Computed values

According to WC, the (111) surface of fluorite-type CoSi2 in Fm-3m (6.1 Å film) (remark: doubtful: it includes the strain energy of another functional's geometry) has an E_surf of 1.62 J/m2. According to PBE, YLuV2O8 in I-4 has an average volume per atom of 11.9 Å^3/atom. At the LDA level, an In atom occupying a Ge lattice site (In_{Ge}) in GeSi₇ in R3, #146 (on 1 of 4 sublattice sites) (remark: doubtful: it includes the strain energy of another functional's geometry) shows a substitution energy E_sub of 0.66 eV. At the PBEsol level, the (101) surface of InNaTe₂ in I4/mcm, #140 (thickness t = 10.8 Å) shows an electron affinity (EA) of 4.05 eV.